Computed values

With DFT-PBE, we obtain for a N_O center (site 1 of 2) in BaSrZr₂O₆ [I4̄2m] (8.33% N doping) a net spin magnetisation per cell of 1 μ_B and a maximum local spin moment of 0.489 μ_B.
Calculations on a neutral V_In center in ScInCS [P3m1] (36 atoms/cell) with DFT-PBEsol yield a net spin magnetisation per cell of 0.992 μ_B and a maximum local spin moment of 0.118 μ_B.